{"compound": "(101) surface of α-cristobalite SiO2 with a single-silanol density of 4.9 nm⁻²", "system": "F atom (in a molecule with no bond to the surface; bonded to C; one of 6 alike) of intact adsorbed hexafluoroacetylacetone (enol), θ = 0.61 nm⁻²", "method": "r2SCAN+rVV10", "interatomic distance between bonded F and C atoms [Å]": 1.34, "height above the topmost non-hydrogen atom of the adsorbate-free surface [Å]": 3.0}